Calculated properties

Pm-3m MgAg(100) on P-42m AgIn5Se8(001) / r2SCAN+rVV10 / d_min (film–substrate) 2.54 Å / interfacial dipole -1.80 eV